First-principles data

With r2SCAN ΔSCF on r2SCAN+rVV10 geometries, we obtain for an N atom (bonded to 2 C and Si, and to Hf of the surface) of intact adsorbed SiH2(NMe2)2 on monoclinic HfO2(-111) hydroxylated to 2.3 bridged and 2.3 terminal OH groups/nm² (adsorbed at a surface density of 0.76 × 10¹⁴ per cm²) (remark: not checked against measurements; a bond of the surface opens) a core-level N 1s binding-energy shift (relative to N bonded to 2 C and Si in gaseous SiH2(NMe2)2) of -0.19 eV, an initial-state part of the N 1s shift (relative to N bonded to 2 C and Si in gaseous SiH2(NMe2)2) of 1.33 eV and a final-state (screening) part of the N 1s shift (relative to N bonded to 2 C and Si in gaseous SiH2(NMe2)2) of -1.52 eV. Calculations on an N atom (in C9H17N2Zr; bonded to 2 C and Zr, and to Al of the surface; one of 2 alike) of reacted ZrCp(NMe2)3 (split into C9H17N2Zr (on Al and N) and C2H6N (on Al)) on bare AlN(10-10) (coverage 0.59 per nm²) with PBEsol ΔSCF on r2SCAN+rVV10 geometries (remark: not checked against measurements; other products may be lower) yield a core-level N 1s binding-energy shift (relative to N bonded to 2 C and Zr in gaseous ZrCp(NMe2)3, a mean over 3 such atoms) of 0.84 eV.